First-principles data

Compound & Space group & Method & Remark & Highest zone-center phonon [cm⁻¹] \\
\hline
hcp Ru & P63/mmc & rev-vdW-DF2 & without LO-TO splitting & 261 \\